Computed values

bilayer of WSSe (Se-W-S from the bottom) on MoSe2 midway between AbA BaB and AbA CbC stacking, stacking written from the bottom layer up, anion sites capitalized, lattice mismatch fully accommodated by strain by r2SCAN+rVV10 (remark: not checked against measurements) → energy measured from that of the AbA BaB registry 23.37 meV per unit cell, interlayer separation measured between the facing planes of atoms 3.422 angstrom, Δφ (electrostatic potential in vacuum, above minus below) -672.1 mV
bilayer of H-WSTe (S-W-Te from the bottom) on MoSe2 midway between AbA BaB and AbA CbC stacking, stacking written from the bottom layer up, anion sites capitalized, lattice mismatch fully accommodated by strain by r2SCAN+rVV10 (remark: not checked against measurements) → energy measured from that of the AbA BaB registry 18.93 meV per unit cell, interlayer separation measured between the facing planes of atoms 3.268 angstrom, Δφ (electrostatic potential in vacuum, above minus below) 1428.7 mV